Computed values

crystal, symmetry, system, functional, remark, oxygen-17 hyperfine interaction tensor eigenvalue closest to zero [MHz], ¹⁷O HFC principal value A_ii (second largest in magnitude) [MHz], ¹⁷O principal hyperfine coupling constant (largest in magnitude) [MHz], core correction A_1c to the ¹⁷O Fermi-contact hyperfine coupling [MHz]
α-alumina, -, "silicon–magnesium complex (Si(Al)–Mg(Al)), charge -1, spin 1/2, about C1 symmetry, nucleus: O with 1 Si at 1.73 Å and 3 Al at 1.89 to 2.09 Å, 1.73 Å from the atom with the most spin", HSE, this charge is never the stable one, -80.6, -81.1, -102, 3.90
baddeleyite-type hafnium oxide, -, "vacancy–zirconium complex (V(O)–Zr(Hf)), charge -1, spin 1/2, on the O site with 4 Hf at a mean 2.20 Å, about C1 symmetry, nucleus: O with 4 Hf at 2.12 to 2.26 Å, 3.89 Å from the atom with the most spin", HSE, -, -1.49, -1.98, -11.0, 1.85
ordered Hf₀.₅Zr₀.₅O₂, No. 7, "yttrium–fluorine complex (Y(Zr)–F(O)), polar orthorhombic phase, Hf and Zr in alternate (001) planes, charge -1, spin 1/2, on the O site with 1 Hf and 2 Zr at a mean 2.11 Å, about C1 symmetry, nucleus: O with 2 Hf at 2.14 to 2.18 Å and 2 Zr at 2.14 to 2.18 Å, 2.18 Å from the atom with the most spin", HSE, this charge is never the stable one, 3.85, 5.20, -14.9, 3.66